Simulation summary

single W adatom on the Cu(100) surface whose outermost layer is one-quarter Si; r2SCAN+rVV10 (remark: not checked against measurements; the adatom is metastable, as it's lower once it enters or rearranges the surface; functionals disagree on its spin; the added element's arrangement is assumed); hopping diffusion barrier E_hop along the lowest-barrier direction: 1.177 eV; surface exchange barrier: 0.061 eV
single adsorbed tungsten atom on a pseudomorphic tungsten double layer supported on Mo(110); DFT (PBEsol) (remark: not checked against measurements; the added element's arrangement is assumed); hopping diffusion barrier E_hop along the lowest-barrier direction: 0.942 eV
single Ru adatom on Ru(0001) with a 3:1 Ru:Ga mixed surface layer; DFT (PBEsol) (remark: not checked against measurements; functionals disagree on its spin; the added element's arrangement is assumed); hopping diffusion barrier E_hop along the lowest-barrier direction: 0.803 eV
single Ru adatom on Co(0001) covered by one pseudomorphic Ni layer; RPBE (remark: not checked against measurements; the added element's arrangement is assumed); hopping diffusion barrier E_hop along the lowest-barrier direction: 0.115 eV